Computed values

compound & space group & method & remark & mean electron effective mass [electron masses] \\
\hline
ordered Cs$_{0.5}$Rb$_{1.5}$Se & P$\bar{4}$m2, No. 115 & rMS-RPBEl & - & 0.37 \\
AlGaNi$_{4}$Sb$_{2}$Zr$_{4}$ & I$\bar{4}$, No. 82 & GAM & doubtful & 0.58 \\